a-InGaZnO4 cooled at a rate of 3 × 10¹² K/s, O atom (bonded to 1 In, 1 Ga and 2 Zn; 3.90 Å from the defect) at interstitial H (charge -1; as a hydroxyl; nearest metals In at 2.5 Å, In at 2.5 Å, In at 2.7 Å, Zn at 2.8 Å and Zn at 2.8 Å) | HSE06 on r2SCAN geometries (remark: such values missed their lab check; a learned potential made the glass; it may ionize in a larger cell; metals trap two of the electrons, and in HSE06 such forms are almost never as stable as charge +1; includes a lasting rearrangement of the glass) | quadrupole coupling C_Q of ¹⁷O: 3.56 MHz